Simulation summary

monoclinic hafnium dioxide, Al-for-Hf substitution neighboring a F-for-O substitution (Al_{Hf}–F_{O}), charge +1, spin 1/2, on the O site with 3 Hf at a mean 2.08 Å, about C1 symmetry, nucleus: Hf with 7 O at 2.04 to 2.21 Å, 2.21 Å from the atom with the most spin
functional: HSE06
remark: a lower, rearranged state exists; the isotropic part lacks core polarization
isotropic ¹⁷⁷Hf hyperfine coupling a: -14.4 MHz
axial ¹⁷⁷Hf hyperfine coupling b (A∥ = a + 2b): 0.51 MHz